Computed values

| Crystal | Space group | Case | Theory | Remark | Result |
|---|---|---|---|---|---|
| Ba2Ag6As5 | I4/mmm | neutral vacant silver site (VAg) (4-fold site), periodic cell with 26 atoms | DFT-r2SCAN | - | density of states within about 0.4 eV of the Fermi energy 0.264 states/eV per atom |
| Sc3Rh4Ga | R-3m | neutral antisite gallium on the scandium sublattice (GaSc) (14-fold site), 32-atom supercell, referenced to the pure elements | optPBE-vdW | doubtful: it includes the strain energy of another functional's geometry | formation enthalpy 0.64 eV |
| HfTi4N4 | I4/m | bismuth on the titanium site (BiTi), site fraction 1/16 | DFT (LDA) | doubtful: it includes the strain energy of another functional's geometry | substitution energy 8.54 eV |
| (100)-oriented Pb4SnS5 surface | C2/m | 12.0 Å slab | DFT-r2SCAN | - | ionization potential 4.81 eV |
| ZrReSe4 | P-1 | neutral vacant rhenium site (VRe), 36-atom supercell, referenced to the pure elements | HSE06+D3(BJ) | doubtful: it includes the strain energy of another functional's geometry | formation enthalpy 3.42 eV |
| Te2As2S | C2/m | - | DFT (LDA) | - | bulk elastic modulus 41 GPa |
| WTiC2 | P31m | - | MACE-MPA-0 (machine-learned potential) | without LO-TO splitting | maximum zone-center phonon frequency (no LO-TO splitting) 717 cm-1 |
| Y2Au4ZnGa3 | P-4m2 | neutral Au vacancy (site 3 of 3), 30-atom cell | DFT-r2SCAN | - | average displacement of first-nearest-neighbor atoms away from the defect site -0.355 Å; maximum host-atom displacement 0.462 Å |
| Ta11Nb | C2/m | neutral vacant tantalum site (VTa) (site 2 of 5), periodic cell with 36 atoms | DFT-PBEsol | - | density of states within about 0.4 eV of the Fermi energy 1.277 states/eV per atom |
| Au5Ag4In6 | Cm | zinc on the silver site (ZnAg) (site 3 of 4), site fraction 1/12 | PET-OMat-S (machine-learned potential) | - | substitution energy -0.44 eV |
| aluminium monoselenide (AlSe) | P63mc | freestanding sheet, layer count 2 | DFT-r2SCAN | - | ionization potential 5.79 eV |
| (010)-oriented CdHgZn3Te5 surface | Cm | 6.6 Å slab | DFT-HSE06 | - | surface energy σ 0.25 J m-2 |
| C15 TiCo2 | Fd-3m | In substituting for Ti, 1 in 8 | DFT-PBEsol | - | substitution energy 1.14 eV |
| Sc5SbSe5 | - | (100)-oriented film, ≈12-Å-thick layer, indices in the ordered crystal's lattice basis | DFT-HSE06 | doubtful: this k-mesh is coarse for a metal | E_vac − EF 3.78 eV |
| La3Rh9P2 | P-3m1 | neutral vacant phosphorus site (VP), periodic cell with 28 atoms | DFT-r2SCAN | - | average displacement of first-nearest-neighbor atoms away from the defect site -0.213 Å; maximum host-atom displacement 0.334 Å |
| Zr2TiNbN4 | P-6m2 | neutral vacant nitrogen site (VN) (7-fold site), periodic cell with 72 atoms | N12 | - | density of states within about 0.4 eV of the Fermi energy 0.379 states/eV per atom |